* NaV7O12 (R-3): PBE+U cell parameter a 10.95 Å, unit-cell parameter c 6.098 Å
* Ba5OSe4 (I4/mmm): SevenNet-l3i5 (machine-learned potential) formation energy per atom -2.1 eV/atom
* TlSe-type InGaSe2 (I4/mcm), +1.5% biaxial strain in the (110) plane, other dimensions held: r²SCAN strain energy 2.651 meV/atom, average of the two in-plane principal stresses (tension taken as positive) 1.150 GPa
* stannite Cu2FeSnS4: GGA-PBE cell parameter a 5.484 Å, unit-cell parameter c 10.75 Å, ρ 4.417 g/cm^3, nearest-neighbor distance averaged over all atoms 2.331 Å, shortest bond length from S to its first coordination sphere 2.301 Å, longest S bond length in the first coordination shell 2.502 Å [expt.: a = 5.453, c = 10.747 Å (stannite), density 4.5 g/cm³ (stannite)]